Calculated properties

compound & space group & system & theory & mean atomic volume [A^3/atom] \\
\hline
TlGaSSe & P6$_3$mc & - & MACE-MPA-0+D3(BJ) (machine-learned potential) & 25.9 \\
NbRu$_5$PtAl$_5$ & I$\bar{4}$m2 & - & MS0 & 13.7 \\
YMg$_2$La & Fm$\bar{3}$m & - & PET-OMat-S (machine-learned potential) & 29.3 \\
ScHf$_2$NbC$_4$ & P2/m & - & PET-OMAD-S (machine-learned potential) & 11.9 \\
CoPd$_4$In$_5$ & P4/mmm & - & MACE-MPA-0 (machine-learned potential) & 17.3 \\
Si$_3$Ge$_5$ & R3m & +1.5% biaxial strain parallel to (0001) & Tersoff (force field) & 22.1 \\
PtFe$_6$Ni$_7$ & P4/mmm & under 4.5 GPa pressure & PET-OMat-S (machine-learned potential) & 11.3 \\
TiCoPtCu & Pmmm & under 6 GPa pressure & MACE-MPA-0 (machine-learned potential) & 12.9 \\